DFT results

r2SCAN+rVV10//rev-vdW-DF2 run on H abstraction from SiH4* forming SiH3* and H* on Mo(110) functionalized with 1.7 acac per nm², 1.75 nm² cell, acac: acetylacetonate (remark: the same calculation in rev-vdW-DF2 missed its lab check on clean surfaces' barriers; an adsorbed state may be short-lived; the search may have missed a lower arrangement of the layer; no saddle, as the path falls straight to the products) finished: proposed-path peak energy vs. separately adsorbed products = 0.71 eV